{"formula": "Ti–O bond cleavage in Ti(OH)3-OTi(OH)3 (a cluster model of TiO2) by F⁻ in aqueous solution", "case": "no added explicit waters, c(etchant) = 1 mol dm⁻³, path starting with coordination of the new group to the metal", "xc": "LC-ωPBE-D3(BJ)/SMD//B3LYP-D4", "remark": "this method missed its lab check; includes the metal's uptake of water; the metal may hold too few waters; with so few waters the separated reactants lie too high, so the etchant seems too reactive; forms with a further bridge, which can be much lower, were left out", "free energy of the pre-reaction complex with respect to the isolated reactants at 25 °C [kJ/mol]": -66.2, "relative Gibbs energy of TS1 (Ti-F formation, 25 °C, separated reactants taken as zero) [kJ/mol]": -45.5, "free energy at 25 °C of the intermediate with the bond unbroken and a new non-aqua ligand on the metal centre, relative to the isolated reactants [kJ/mol]": -87.4, "free energy of the second transition state (Ti–O bond breaking) relative to the isolated reactants at 25 °C [kJ/mol]": -40.2, "relative Gibbs energy of the post-reaction complex (25 °C, separated reactants as zero) [kJ/mol]": -61.7}
{"formula": "Si-C bond-breaking step in wet etching of low-k SiCOH (modeled by the Si(OSiH3)(OH)2-CH3 cluster) by H3PO4 in water", "case": "microsolvated by 3 additional H2O, c(etchant) = 1 mol/L, direct path without an adduct", "xc": "r²SCAN-D4/SMD//B3LYP-D4", "remark": "this method missed its lab check", "free energy of the pre-reaction complex with respect to the isolated reactants at 25 °C [kJ/mol]": 6.1, "ΔG‡ relative to separated reactants for Si-O bond formation, Si-C bond breaking and 3 H transfers, 25 °C [kJ/mol]": 164.6, "relative Gibbs energy of the post-reaction complex (25 °C, separated reactants as zero) [kJ/mol]": -83.3}
{"formula": "the aqueous cleavage of the Si-N bond of SiF3-NHSi(CH3)3 (a cluster model of SiCN) by water", "case": "3 further explicit waters, in pure water, associative path", "xc": "LC-ωPBE-D3(BJ)/SMD//B3LYP-D4", "remark": "this method missed its lab check", "free energy of the pre-reaction complex with respect to the isolated reactants at 25 °C [kJ/mol]": 24.3, "relative Gibbs energy of TS1 (Si-O formation, 25 °C, separated reactants taken as zero) [kJ/mol]": 29.8, "ΔG(INT1, adduct) at 25 °C relative to separated reactants [kJ/mol]": 13.8, "Gibbs energy ΔG of the 2nd intermediate (addition complex) relative to the infinitely separated reactants at 25 °C [kJ/mol]": 22.0, "Gibbs free energy of the third intermediate (adduct) relative to the separated reactants at 25 °C [kJ/mol]": -25.3, "relative Gibbs energy of the post-reaction complex (25 °C, separated reactants as zero) [kJ/mol]": -62.8}
{"formula": "In–O bond cleavage in In(OH)F(H2O)-OIn(OH)2(H2O) (a cluster model of In2O3) by H2O2 in aqueous solution with the reagent's O–O bond left intact", "case": "3 additional explicit water molecules, 1 M etchant, pathway in which the metal first binds the incoming group", "xc": "ωB97M-V/SMD//B3LYP-D4", "remark": "this method missed its lab check; includes the metal's uptake of water; the metal may hold too few waters; forms with a further bridge, which can be much lower, were left out", "free energy of the pre-reaction complex with respect to the isolated reactants at 25 °C [kJ/mol]": -60.5, "relative Gibbs energy of TS1 (In-O formation, 25 °C, separated reactants taken as zero) [kJ/mol]": -37.0, "free energy at 25 °C of the intermediate with the bond unbroken and a new non-aqua ligand on the metal centre, relative to the isolated reactants [kJ/mol]": -58.8, "free energy of the second transition state (In–O bond breaking) relative to the isolated reactants at 25 °C [kJ/mol]": -15.0, "relative Gibbs energy of the post-reaction complex (25 °C, separated reactants as zero) [kJ/mol]": -33.8}
{"formula": "the aqueous cleavage of the Sn-O bond of SnF3-OSi(OH)3 (a cluster model of a silicate of Sn) by HCl", "case": "3 further explicit waters, etchant at 1 mol/L, its parts already together, a path on which the metal first binds the new group", "xc": "LC-ωPBE-D3(BJ)/SMD//B3LYP-D4", "remark": "this method missed its lab check; includes the metal's uptake of water; the metal may hold too few waters; forms with a further bridge, which can be much lower, were left out", "free energy of the pre-reaction complex with respect to the isolated reactants at 25 °C [kJ/mol]": -98.4, "relative Gibbs energy of TS1 (Sn-Cl formation, 25 °C, separated reactants taken as zero) [kJ/mol]": -53.2, "Gibbs free energy of the first intermediate (bond intact, new non-water ligand on the metal) relative to the separated reactants at 25 °C [kJ/mol]": -132.0, "relative free energy of the second transition structure (H transfer) at 25 °C, with the sum of the isolated reactants set to zero [kJ/mol]": -130.1, "relative free energy of the bond-intact second intermediate bearing a new non-aqua ligand on the metal (25 °C, sum of isolated reactants set to zero) [kJ/mol]": -130.1, "relative Gibbs energy of TS3 (Sn-O scission, 25 °C, separated reactants = 0) [kJ/mol]": -82.6}
{"formula": "the aqueous oxidation of the Ge-H bond of Ge(GeH3)(SiH3)2-H (a cluster model of SiGe) by H2O2", "case": "3 further explicit waters, etchant at 1 mol/L, one-step oxidation", "xc": "ωB97M-V/SMD//B3LYP-D4", "remark": "this method missed its lab check", "free energy of the pre-reaction complex with respect to the isolated reactants at 25 °C [kJ/mol]": 27.5, "relative Gibbs energy of the post-reaction complex (25 °C, separated reactants as zero) [kJ/mol]": -326.6}
{"formula": "Si–O bond cleavage in water of the SiON model cluster Si(NH2)3–OSiH3 by two equivalents of HF", "case": "3 additional explicit water molecules, 1 M preassociated etchant, associative pathway", "xc": "LC-ωPBE-D3(BJ)/SMD//B3LYP-D4", "remark": "this method missed its lab check", "free energy of the pre-reaction complex with respect to the isolated reactants at 25 °C [kJ/mol]": -14.3, "ΔG‡(TS1) vs. separated reactants (Si–F formation + H transfer, 25 °C) [kJ/mol]": 2.2, "ΔG(INT1, adduct) at 25 °C relative to separated reactants [kJ/mol]": -52.7, "relative free energy of the second transition structure (H transfer) at 25 °C, with the sum of the isolated reactants set to zero [kJ/mol]": -48.3, "Gibbs energy ΔG of the 2nd intermediate (addition complex) relative to the infinitely separated reactants at 25 °C [kJ/mol]": -75.9, "Gibbs free energy of TS3 (Si-F bond formation) relative to the separated reactants at 25 °C [kJ/mol]": -51.0}
{"formula": "Si–N bond cleavage by H3PO4 together with H3O⁺ in the silicon nitride cluster model Si(NH2)2(OH)-NH2 in aqueous solution", "case": "3 additional explicit water molecules, 1 M preassociated etchant, associative pathway", "xc": "LC-ωPBE-D3(BJ)/SMD//B3LYP-D4", "remark": "this method missed its lab check", "free energy of the pre-reaction complex with respect to the isolated reactants at 25 °C [kJ/mol]": -44.0, "ΔG(INT1, adduct) at 25 °C relative to separated reactants [kJ/mol]": -112.5, "relative free energy of the second transition structure (H transfer) at 25 °C, with the sum of the isolated reactants set to zero [kJ/mol]": -99.8, "Gibbs energy ΔG of the 2nd intermediate (addition complex) relative to the infinitely separated reactants at 25 °C [kJ/mol]": -111.5, "Gibbs free energy of TS3 (Si-O bond formation) relative to the separated reactants at 25 °C [kJ/mol]": -80.0, "Gibbs free energy of the third intermediate (adduct) relative to the separated reactants at 25 °C [kJ/mol]": -132.4}
{"formula": "the aqueous cleavage of the B-O bond of B(OH)F-OSi(OH)3 (a cluster model of borosilicate glass) by HF with H3PO4", "case": "3 further explicit waters, etchant at 1 mol/L, its parts already together, associative path", "xc": "ωB97M-V/SMD//B3LYP-D4", "remark": "this method missed its lab check", "free energy of the pre-reaction complex with respect to the isolated reactants at 25 °C [kJ/mol]": 18.0, "ΔG‡(TS1) vs. separated reactants (B–F formation + H transfer, 25 °C) [kJ/mol]": 33.6, "ΔG(INT1, adduct) at 25 °C relative to separated reactants [kJ/mol]": -6.4, "Gibbs free energy change from the isolated reactants to the second transition state (involving 2 H transfers) at 25 °C [kJ/mol]": 10.7, "Gibbs energy ΔG of the 2nd intermediate (addition complex) relative to the infinitely separated reactants at 25 °C [kJ/mol]": -20.1, "relative Gibbs energy of the post-reaction complex (25 °C, separated reactants as zero) [kJ/mol]": -15.7}
{"formula": "the aqueous cleavage of the Ge-Si bond of Ge(OH)F2-SiH3 (a cluster model of SiGe) by OH⁻", "case": "3 further explicit waters, etchant at 1 mol/L, associative path", "xc": "ωB97M-V/C-PCM//B3LYP-D4", "remark": "this method missed its lab check", "free energy of the pre-reaction complex with respect to the isolated reactants at 25 °C [kJ/mol]": -13.9, "ΔG‡(TS1) vs. separated reactants (Ge–O formation + H transfer, 25 °C) [kJ/mol]": -1.2, "Gibbs free energy of the intermediate (adduct) relative to the separated reactants at 25 °C [kJ/mol]": -65.0, "ΔG_TS2 (Ge-Si breaking + H transfer, T = 25 °C, relative to the free reactants) [kJ/mol]": 80.6, "relative Gibbs energy of the post-reaction complex (25 °C, separated reactants as zero) [kJ/mol]": -91.2}
{"formula": "reaction in water of the HF2⁻ anion with the silicon nitride model compound SiF3-N(SiH3)2 to break the Si–N bond", "case": "plus 6 explicit H2O, etchant conc. 1 M, proceeding associatively", "xc": "LC-ωPBE-D3(BJ)/SMD//B3LYP-D4", "remark": "this method missed its lab check", "free energy of the pre-reaction complex with respect to the isolated reactants at 25 °C [kJ/mol]": 32.9, "ΔG(INT1, adduct) at 25 °C relative to separated reactants [kJ/mol]": -23.9, "ΔG_TS2 (Si-F bond forming + H transfer, T = 25 °C, relative to the free reactants) [kJ/mol]": 12.5, "Gibbs energy ΔG of the 2nd intermediate (addition complex) relative to the infinitely separated reactants at 25 °C [kJ/mol]": -21.7, "Gibbs energy ΔG of transition state 3 (involving 2 hydrogen transfers) at 25 °C referenced to the reactants at infinite separation [kJ/mol]": -10.6, "Gibbs free energy of the third intermediate (adduct) relative to the separated reactants at 25 °C [kJ/mol]": -62.6}
{"formula": "Sc–O bond cleavage in ScCl2(H2O)-OSc(OH)2(H2O) (a cluster model of Sc2O3) by H2O2 in aqueous solution with the reagent's O–O bond left intact", "case": "3 additional explicit water molecules, 1 M etchant, pathway in which the metal first binds the incoming group", "xc": "ωB97M-V/C-PCM//B3LYP-D4", "remark": "this method missed its lab check; includes the metal's uptake of water; the metal may hold too few waters; forms with a further bridge, which can be much lower, were left out", "free energy of the pre-reaction complex with respect to the isolated reactants at 25 °C [kJ/mol]": -104.1, "Gibbs free energy of the first intermediate (bond intact, new non-water ligand on the metal) relative to the separated reactants at 25 °C [kJ/mol]": -142.6, "relative free energy of the bond-intact second intermediate bearing a new non-aqua ligand on the metal (25 °C, sum of isolated reactants set to zero) [kJ/mol]": -158.2, "Gibbs energy of the third transition state relative to the separated reactants (Sc-O forms, Sc-O breaks and H transfer, 25 °C) [kJ/mol]": -104.8, "relative Gibbs energy of the post-reaction complex (25 °C, separated reactants as zero) [kJ/mol]": -128.0}
{"formula": "the aqueous cleavage of the Si-N bond of Si(OSiH3)3-NHSiH3 (a cluster model of silicon oxynitride) by HF2⁻ with NH4⁺", "case": "3 further explicit waters, etchant at 1 mol/L, its parts already together, associative path", "xc": "PBE0-D3(BJ)/SMD//B3LYP-D4", "remark": "this method missed its lab check", "free energy of the pre-reaction complex with respect to the isolated reactants at 25 °C [kJ/mol]": 28.8, "ΔG‡(TS1) vs. separated reactants (Si–F formation + H transfer, 25 °C) [kJ/mol]": 58.4, "ΔG(INT1, adduct) at 25 °C relative to separated reactants [kJ/mol]": 35.0, "relative free energy of the second transition structure (H transfer) at 25 °C, with the sum of the isolated reactants set to zero [kJ/mol]": 49.2, "Gibbs energy ΔG of the 2nd intermediate (addition complex) relative to the infinitely separated reactants at 25 °C [kJ/mol]": 13.6, "relative Gibbs energy of TS3 (Si-N scission, 25 °C, separated reactants = 0) [kJ/mol]": 29.1}
{"formula": "Ga–P bond oxidation in Ga(OH)2(H2O)-PH2 (GaP cluster model) by aqueous H2O2", "case": "microsolvated by 2 additional H2O, c(etchant) = 1 mol/L, oxidation in multiple steps", "xc": "LC-ωPBE-D3(BJ)/SMD//B3LYP-D4", "remark": "this method missed its lab check; includes the metal's uptake of water; the metal may hold too few waters", "free energy of the pre-reaction complex with respect to the isolated reactants at 25 °C [kJ/mol]": -1.9, "G(TS1) − ΣG(isolated reactants) at 25 °C (Ga–O bond formation and 2 H transfers) [kJ/mol]": 45.1, "Gibbs free energy of the first intermediate (bond intact, new non-water ligand on the metal) relative to the separated reactants at 25 °C [kJ/mol]": 5.9, "Gibbs free energy change from the isolated reactants to the second transition state (involving 2 H transfers) at 25 °C [kJ/mol]": 57.4, "relative free energy of the bond-intact second intermediate bearing a new non-aqua ligand on the metal (25 °C, sum of isolated reactants set to zero) [kJ/mol]": 16.9, "ΔG of TS3 relative to separated reactants (P–O formation, Ga–P and O–O scission, H transfer, 25 °C) [kJ/mol]": 107.5}
{"formula": "HCl-mediated Sn–O bond scission in aqueous Sn(OH)3-OSn(OH)2CH3 (a molecular model of a tin-oxo photoresist)", "case": "1 M pre-complexed etchant, +3 explicit H2O, new metal-ligand bond forms first", "xc": "ωB97M-V/C-PCM//B3LYP-D4", "remark": "this method missed its lab check; includes the metal's uptake of water; the metal may hold too few waters; forms with a further bridge, which can be much lower, were left out", "free energy of the pre-reaction complex with respect to the isolated reactants at 25 °C [kJ/mol]": -75.3, "relative Gibbs energy of TS1 (Sn-Cl formation, 25 °C, separated reactants taken as zero) [kJ/mol]": -54.6}
{"formula": "breaking of the Sn-O bond of SnF3-OSi(OH)3 by water in aqueous solution (a model cluster for tin silicate)", "case": "hydrolysis pathway, in pure water, 3 extra water molecules treated explicitly", "xc": "r²SCAN-D4/SMD//B3LYP-D4", "remark": "this method missed its lab check; includes the metal's uptake of water; the metal may hold too few waters; forms with a further bridge, which can be much lower, were left out", "free energy of the pre-reaction complex with respect to the isolated reactants at 25 °C [kJ/mol]": -140.9, "ΔGTS relative to the free reactants for Sn–O bond scission at 25 °C [kJ/mol]": -78.0, "relative Gibbs energy of the post-reaction complex (25 °C, separated reactants as zero) [kJ/mol]": -120.7}